Ta (Im-3m, #229), substrate-free layer, 0.7 nm thick, parallel to the (110) plane, 3 monolayers, 300 K, transport along [1-1-1] by PBEsol + non-self-consistent spin-orbit coupling on rescaled r²SCAN geometries (remark: not checked against measurements) → conductance per unit width in the ballistic limit 12.6 G₀/nm, G_ballistic/A 1.40 ×10¹⁵ S/m², (G_bal/A)/(G_bal/A)_bulk 0.773, electrical conductivity normalized to the bulk value for the same constant relaxation time 0.657
SiO2/Si3N4 stack (structure 2), Si dangling bond (backed by three N) (charge -1; 2.5 Å into the amorphous Si3N4 from the interface; nearest its centre are Si at 0.0 Å, N at 1.8 Å and N at 1.9 Å) in a stack by PBEsol on HSE06 geometries (remark: atoms' shifts narrowly missed their lab check; one small model of the interface) → initial-state Si 2p BE with the defect minus that without it, for one atom 0.0 Å from the defect center -1.87 eV, initial-state N 1s BE with the defect minus that without it, for one atom 1.8 Å from the defect center -1.05 eV, initial-state N 1s BE with the defect minus that without it, for one atom 1.9 Å from the defect center -1.22 eV, initial-state N 1s BE with the defect minus that without it, for one atom 2.0 Å from the defect center -1.26 eV, initial-state O 1s BE with the defect minus that without it, for one atom 2.5 Å from the defect center -1.12 eV, initial-state Si 2p BE with the defect minus that without it, for one atom 2.7 Å from the defect center -0.83 eV
amorphous Si3N4 with 4.3 NH2 and 4.3 NH per nm², reaction W(CO)6 → W(CO)5* + CO, 1.16 nm² cell by r²SCAN+rVV10 (remark: one patch of a glass that a learned potential made; the slab has a lower form) → d_TS(W–N) of the bond formed in the reaction 2.79 Å, d_TS(W–C) of the bond cleaved in the reaction 2.59 Å, lower bound on the imaginary frequency of the transition state 140 1/cm, zero-point vibrational energy (ZPVE) correction to the transition-state energy vs separated reactants 0.00 eV
the reaction MoO2F2(g) + 3 SiH4(g) → Mo(s) + SiF2(g) + 2 SiH3OH(g) + 2 H2(g) by RPBE//rev-vdW-DF2 (remark: this method missed its lab check, putting depositions too far uphill) → electronic reaction energy ΔE_r -1.17 eV, Δ_rG at 200 °C, p_i = 1 bar for every gas -1.77 eV, Δ_rG at 300 °C, p_i = 1 bar for every gas -1.92 eV, Δ_rG at 400 °C, p_i = 1 bar for every gas -2.08 eV
gas-phase dissociative electron attachment e⁻ + MoO2Et → Mo(O)Et⁻ + O by ωB97M-V//ωB97X-D3(BJ) (remark: not checked against measurements; a ground state's spin is unsure) → 0 K thermochemical threshold energy 5.62 eV
non-crystalline InGaZnO4 formed by cooling at 270 kelvin per picosecond, nearest metal to an H on metal at an O vacancy holding one H (charge -1; with two electrons trapped on metals) by r²SCAN ΔSCF (remark: not checked against measurements; a learned potential made the glass; without the cell's charged background, about 0.2 eV higher per unit of positive charge; most sites may ionize in a larger cell; most sites include a lasting rearrangement of the glass; most sites are probably less stable than at charge +1) → average Zn 2p binding energy shift for 7 sites occupied by Zn, with respect to the Zn average in the defect-free film 0.26 eV, ΔE_B(Zn 2p) relative to the Zn average in the defect-free film (minimum of 7 Zn sites) 0.01 eV, shift in Zn 2p core-electron binding energy (ΔCEBE) from the Zn average of the film without defects, maximum of 7 zinc sites 0.67 eV
a-HfOF2, reaction HfCl3* + F* + HCl(g) → HfCl4* + HF(g) at a top Hf atom (originally bonded to 6 F), 1.39 nm² supercell by RPBE//r²SCAN+rVV10 (remark: not checked against measurements; a state may be metastable; one site of one small amorphous model) → ΔE of ligand uptake 0.64 eV
gas-phase ligand exchange RuCp2 + Al(CH3)3 → Ru(CH3)Cp + Al(CH3)2Cp by collision-limit rate theory on r²SCAN-D4//ωB97X-D3(BJ) (remark: not checked against measurements; no saddle was found, and the real rate may be far lower; one step's saddle wasn't found in DFT) → log10 k_∞ at 100 °C (upper limit, k_∞ in cm³ molecule⁻¹ s⁻¹) -47.5, log10 k_∞ at 200 °C (upper limit, k_∞ in cm³ molecule⁻¹ s⁻¹) -38.8, log10 k_∞ at 300 °C (upper limit, k_∞ in cm³ molecule⁻¹ s⁻¹) -33.2, log10 k_∞ at 400 °C (upper limit, k_∞ in cm³ molecule⁻¹ s⁻¹) -29.2
h-BN, vacancy on the B sublattice next to H in an interstitial position, at the measured lattice, charge -1, spin 1/2, about C2v symmetry, nucleus: B with 3 N at 1.44 to 1.45 Å, 3.78 Å from the atom with the most spin, mean of 2 alike by DD-PBE0 on HSE06 geometries → isotropic ¹¹B hyperfine coupling constant 5.12 MHz, axial part b of the boron-11 hyperfine tensor (where A∥ = a + 2b) 0.77 MHz, nuclear quadrupole coupling constant of ¹¹B 3.71 MHz, spin density integrated over the atom's Voronoi cell 0.004 electrons
gas-phase reaction Co(iPr-amd)2 → Co(iPr-amd)(CH3) + CH3CH(CH3)NCNCH(CH3)CH3, iPr-amd: N,N'-diisopropylacetamidinate by transition-state theory on r²SCAN-D4//PBE0-D3(BJ) with Lindemann falloff (remark: the same calculation in ωB97M-V missed its lab check on main-group rates; the saddle lies below the separated products; a bond opens before this saddle, over an unknown barrier) → upper bound on the rate constant as log10(k/s⁻¹), 300 °C, 100 Pa N2 -5.9
pseudomorphic Ir on Ti(0001) by GGA-PBEsol (remark: the same calculation in r2SCAN+rVV10 missed its lab check on wetting; the slab's magnetism may be an artefact) → formation energy per atom of monolayer 1 relative to the unstrained bulk metal (negative = wetting) -0.83 eV, incremental formation energy per atom of layer 2 vs. unstrained bulk metal 1.00 eV, incremental formation energy per atom of layer 3 vs. unstrained bulk metal 0.29 eV, Δγ = (E_ML/sub − E_sub − N E_bulk)/A -1.83 J m-2, E_b per atom at 1 ML vs. free atoms (positive = bound) 9.21 eV, ΔE_bury per atom (first ML beneath one substrate layer) -0.01 eV
monoclinic P21/c Hf0.5Zr0.5O2 with uncompensated V_O on 3.12% of the O sites, ε_xx = ε_yy = 0% referred to the polar phase's (001) plane, this phase's own lowest-energy orientation, one SQS realization, Hf16Zr16O62 by r²SCAN+rVV10 → Z*(Hf), mean 5.28 e, Z*(Zr), mean 5.00 e, Z*(O), mean -2.65 e
single Co adatom on Ni-substituted Cu(100) (Ni in 1/4 of the top layer) by transition-state theory on PBEsol with r²SCAN+rVV10's prefactor (remark: not checked against measurements; the added element's arrangement is assumed) → hopping rate per path in the easiest direction at 25 °C 1.5e-05 s⁻¹, hopping rate per path in the easiest direction at 100 °C 0.046 s⁻¹, hopping rate per path in the easiest direction at 250 °C 460 s⁻¹, hopping rate per path in the easiest direction at 400 °C 75000 s⁻¹
BCl3 over fluorinated m-HfO2(001) (7.6 F_br per nm²), 0.95 intact molecules per nm² by r²SCAN+rVV10 (remark: partly dissociated, with a bond stretched by over 18%; one of several forms of this termination; the surface is metastable, as it has a lower form) → E_def(surface) 0.94 eV, molecular deformation energy on adsorption 2.19 eV, interaction term of the adsorption energy, with adsorbate and surface in their deformed geometries -4.59 eV, nonlocal dispersion contribution to the adsorption energy -0.41 eV, change in zero-point vibrational energy on adsorption 0.03 eV, highest normal-mode wavenumber of the adsorbate in the harmonic approximation 971 1/cm
a free-standing (110) film of 4 cation layers cut from rutile (P42/mnm) GeO2, 2×1 cell, with 4 H2O taken up on each face per 36 Å² cell by r²SCAN+rVV10 (remark: not checked against measurements) → eff. coordination no., cation layer 1 from the surface, avg. of both faces 5.9, eff. coordination no., cation layer 2 from the surface, avg. of both faces 6.0
gaseous Ti(OH)⁺, triplet, cation of: hydroxotitanium by ωB97X-D3(BJ) → net Hirshfeld charge on the Ti atom 1.12 e, hydroxo ligand Hirshfeld charge q(OH) -0.12 e, unpaired spin population on titanium from Hirshfeld analysis 1.98, Hirshfeld spin density on the hydroxide ligand 0.02